According to DFT-LDA, Au2RhTa [P4/mmm, tetragonal] has a density of states within about 0.2 eV of the Fermi level of 1.212 states/eV per atom and a mean Fermi velocity of 2.563 10⁵ m/s.

According to DFT-LDA, AgPd [Pmmn, orthorhombic] has a density of states within about 0.2 eV of the Fermi level of 0.545 states/eV per atom and a mean Fermi velocity of 4.404 10⁵ m/s.